Calculated properties

compound	space group	case	functional	remark	ω_max(Γ) [cm⁻¹]
BiSbSeTe₂	-	freestanding sheet, both in-plane lattice constants changed by +0.5%	DFT (PBEsol)	without LO-TO splitting	177
Ge₂Si	#119	biaxial ε∥ = +2%, (110) plane	rev-vdW-DF2	without LO-TO splitting	380